Calculated properties

| crystal | space group | system | method | remark | result |
|---|---|---|---|---|---|
| N vacancy close to the Si(001)/Si₃N₄ interface | - | 0.2 Å deep in the a-Si₃N₄ layer measured from interface 2, bonded to 3 Si | TASK | one site in one model; a nearby site is lower; a lower state of another sort isn't counted; the same calculation in HSE06 missed its lab check | transition level above valence band of Si (+1/0) 0.47 eV |
| splitting of AlH(CH₃)₂* into AlH(CH₃)* and CH₃* on the Al₃Ta(110) surface with aluminum as the outermost layer | - | - | rev-vdW-DF2 | - | Al-C distance in the transition state (breaking bond) 3.59 Å; magnitude of the transition state's imaginary frequency (rigid slab) 34 cm-1; net Bader charge on the adsorbate in the transition state -1.14 e; zero-point correction to the forward barrier -0.05 eV |
| amorphous InGaZnO_x (In/Ga/Zn molar ratio 2/1/1) | - | O atom (bonded to 2 In and 2 Zn at 1.97 to 2.24 Å), defect-free quenched configuration #1 | HSE06 on r2SCAN geometries | such values missed their lab check; a learned potential made the glass; the sign means little, as η is near 1 | quadrupole coupling C_Q of ¹⁷O -2.09 MHz |
| HfZrO4 | P21 | W on Zr's site, an ordered alloy | r2SCAN with HSE06 band edges | - | zero phonon line (hole capture at charge +1) 3.05 eV; relaxation energy (hole capture at charge +1) 0.89 eV; mean phonon energy (hole capture at charge +1) 74 meV; lower bound on the Huang Rhys factor (hole capture at charge +1) 11.9; classical barrier to nonradiative capture (hole capture at charge +1) 1.32 eV; emission width at 300 K (hole capture at charge +1) 0.64 eV |
| monoclinic HfO₂(001) (aminated, bridging NH₂: 3.8 nm⁻², bridging OH: 3.8 nm⁻²) | - | aniline adsorbed, 1.06 nm² surface unit cell | transition-state theory on ωB97M-V//r2SCAN+rVV10 | not checked against measurements; the slab has a lower form | Arrhenius activation energy of molecular desorption (250 °C) 0.98 eV; log10 of the rate constant of molecular desorption in s⁻¹ (150 °C) 6.1; log10 of the rate constant of molecular desorption in s⁻¹ (250 °C) 8.3; log10 of the rate constant of molecular desorption in s⁻¹ (350 °C) 9.8; log10 of the rate constant of molecular desorption in s⁻¹ (450 °C) 10.9 |
| CCHCHCHC adsorbate on Ru/Si-terminated RuSi(110) in the CsCl structure | - | - | rev-vdW-DF2 | this method missed its lab check | formation energy (against CH4(g) and H2(g)) 6.49 eV |
| gaseous ZrCl2 | - | name: zirconium dichloride | ωB97X-D3(BJ) | - | harmonic wavenumber (mode 1 of 3 in ascending order) 50 cm-1; harmonic wavenumber (mode 2 of 3 in ascending order) 362 cm-1; harmonic wavenumber (mode 3 of 3 in ascending order) 413 cm-1 |
| second intermediate in the aqueous cleavage of the Si-N bond of Si(NH2)3-NHSiH3 (a cluster model of silicon nitride) by acetic acid | - | 3 further explicit waters, etchant at 1 mol/L, associative path; at this point: adduct | B3LYP-D4/C-PCM | - | Si-N distance (bond to the leaving group) 1.762 Å; Si-O distance (new bond) 1.659 Å; angle between the new bond and the bond to the leaving group 114 degrees |